Calculated properties

Crystal; Space group; Case; Theory; Remark; Result
substitutional copper on an titanium site in a-Ti42Si8N50; -; average over sites; DFT (r2SCAN); a learned potential made the glass; "Bader charge on the Cu atom 0.51 e; volume assigned to copper by Bader partitioning of the charge density 12.5 Å³; local moment on the Cu atom 0.0 μ_B; shortest interatomic distance from Cu 1.93 angstrom"
Mo2N; I41/amd; Cu migration by the interstitial mechanism; DFT (r2SCAN); -; "Bader atomic charge of copper in the transition-state configuration -0.26 e; Cu magnetic moment at the saddle point 0.0 μ_B; relaxation volume ΔV_rel at the transition state 15.9 Å³; nearest copper-molybdenum distance at the transition state 2.16 angstrom; nearest copper-nitrogen distance at the transition state 2.54 angstrom"